[DFT-PBEsol] ordered Cd1.5Hg0.5MnTe3 (space group P3m1) (remark: not the ground state; without LO-TO splitting): ω_max(Γ) = 198 cm^-1